Simulation summary

molybdenum phosphide [No. 187], Bi diffusion via vacancies, replacing phosphorus, with a phosphorus-site vacancy as its partner by optB86b-vdW on r²SCAN geometries (remark: the same calculation in r2SCAN missed its lab check) => extrinsic diffusion activation energy (fixed vacancy concentration) 2.35 eV